DFT results

We ran GGA-PBEsol on BaInSnH (P3m1) and found that its lowest optical phonon at the zone centre (negative if imaginary) is 87.91 cm⁻¹.